DFT results

When Al_Nb in zeta-Nb₂O₅ is calculated with DD-RSH-CAM, the off-centre displacement of the Al atom at charge 0 is 0.33 Å.
When Al_Zr in t-ZrO₂ is calculated with r2SCAN, the off-centre displacement of the Al atom at charge +3 is 0.45 Å.